DFT results

## Hf3Zr2S4Se6 [Cm, No. 8], 2D slab, 2-layer
EV93 results
electron affinity: 4.65 eV

## Fe-Sn compound Fe3Sn [P6_3/mmc, No. 194], (10-10) face, 4.6 Å thick film
MACE-MPA-0 (machine-learned potential) results
surface energy: 1.04 J/m2

## AgBS2 [P21]
DFT-r2SCAN results
elastic Debye temperature: 226.6 K

## iron orthovanadate [Imma, No. 74], fluorine on the oxygen site (next to 1 V), sublattice concentration 1/16
HISS results
computed widest gap near the Fermi level: 3.567 eV
computed gap between filled and empty levels: 3.567 eV
net spin moment of the cell: 1 μB
largest spin moment on one atom: 4.234 μB
experiment: undoped FeVO4 (phase I, P-1): band gap = 2.1 eV

## Hf2CrIn [P4/mmm], neutral O interstitial, 32-atom cell, from the pure elements
DFT-HSE06 results
remark: doubtful: it includes the strain energy of another functional's geometry
formation energy: -1.76 eV

## Cd3Hg2S3Se2 [C2, No. 5], (100) face, 14.1 Å thick film
DFT-r2SCAN results
ionization energy: 6.07 eV

## Pt3Ni5Ge3Si5 [Cm, No. 8], silver on the nickel site (next to 3 Ge, 3 Ni, 1 Pt and 3 Si), sublattice concentration 1/10
HSE12 results
density of states within about 0.4 eV of the Fermi level: 0.235 states/eV per atom

## Au-Sn compound AuSn2 [C2/c, No. 15], (001) face, 4.3 Å thick film
r2SCAN+SOC results
remark: doubtful: it includes the strain energy of another functional's geometry
surface energy: 0.55 J/m2

## SrCaIn2Al2Te4Se4 [P2, No. 3]
PET-MAD-S 1.6+D3(BJ) (machine-learned potential) results
shear modulus (Hill average): 16.36 GPa
Young's modulus (Hill average): 41.31 GPa
highest zone-centre vibration of the computed cell: 367.8 cm⁻¹
energy of mixing from SrCaIn2Al2Te8 and SrCaIn2Al2Se8 in the P422 structure: 22.63 meV/atom
Poisson's ratio (Hill average): 0.263
longitudinal speed of sound in a polycrystal: 3.249 km/s

## Ir-Ni-Cu-Al compound IrNiCu2Al4 [Cmm2, No. 35], neutral iridium monovacancy, 32 atoms/cell
r2SCAN+rVV10 results
density of states within about 0.4 eV of the Fermi level: 0.291 states/eV per atom

## gallium aluminum nitride Ga2AlN3 [Cc, No. 9], carbon on the nitrogen site (site 2 of 3), sublattice concentration 1/24
mTASK results
net spin moment of the cell: 1 μB
largest spin moment on one atom: 0.356 μB

## K2YSbTe4 [P2/m], neutral Y vacancy, 32-atom cell, from the pure elements
MACE-MPA-0 (machine-learned potential) results
formation energy: 5.54 eV

## strontium magnesium platinum silicide SrMgPt2Si2 [P-3m1, No. 164]
DFT-PBEsol results
formation energy: -0.86 eV/atom

## La-Ir-Ru-Ni compound La2Ir2RuNi [C2/m, No. 12]
vdW-DF-C09 results
remark: doubtful: it includes the strain energy of another functional's geometry
formation energy: -0.49 eV/atom

## LaCu2GeSi [I4mm, No. 107], neutral copper on the silicon site, 25-atom simulation cell, with respect to the elemental phases
DFT-PBEsol results
formation energy: 1.52 eV

## copper aluminum selenide CuAl2Se4 [P-42m, No. 111]
DFT-HSE06 results
density of states within about 0.4 eV of the Fermi level: 0.393 states/eV per atom

## Fr2ThAt6 [Fm-3m, No. 225], chlorine on the astatine site, sublattice concentration 1/24
r2SCAN+rVV10 results
remark: doubtful: it includes the strain energy of another functional's geometry
substitution energy: -1.21 eV

## sodium hafnium nitride NaHf2N3 [P-3m1, No. 164], oxygen on the nitrogen site (3-fold site), 3.7% O-doped
DFT-HSE06 results
computed widest gap near the Fermi level: 2.806 eV
computed gap between filled and empty levels: 0.000 eV

## Tl4Br3At [Cmmm], Cd substituting for Tl (next to 2 At and 4 Br), 1 in 16
DFT-r2SCAN results
substitution energy: 1.37 eV

## lanthanum yttrium sulfide LaY3S6 [P2_1/m, No. 11], (010) face, 6.0 Å thick film
DFT-PBEsol results
surface energy: 0.92 J/m2

## MgLa2Al [Fm-3m], (110) surface, 5.4 Å film
DFT-PBEsol results
surface energy: 0.94 J/m2

## Mn-Ni-Pd-Cu compound Mn4NiPd5Cu2 [I4/mmm, No. 139]
DFT-r2SCAN results
density of states within about 0.4 eV of the Fermi level: 0.325 states/eV per atom
spin polarisation near the Fermi level: -23.93 %
largest spin moment on one atom: 4.070 μB

## Pd3SbO8 [R-3m, No. 166]
DFT-r2SCAN results
density of states within about 0.4 eV of the Fermi level: 0.454 states/eV per atom

## chalcopyrite CuAlSe2 [I-42d], Ag substituting for Al, 1 in 8
PET-OMat-S (machine-learned potential) results
substitution energy: 2.12 eV